{"formula": "zincite (zinc oxide)", "case": "defect pair of N substituting for O and Ag substituting for Zn, charge +3, spin 1/2, about Cs symmetry, nucleus: Zn with 3 O at 1.89 to 1.90 Å, 2.55 Å from the atom with the most spin", "xc": "r2SCAN on HSE06 geometries", "remark": "the isotropic part lacks core polarization", "⁶⁷Zn isotropic hyperfine interaction A_iso [MHz]": -0.89, "⁶⁷Zn anisotropic hyperfine constant b (A∥ = a + 2b) [MHz]": 0.31}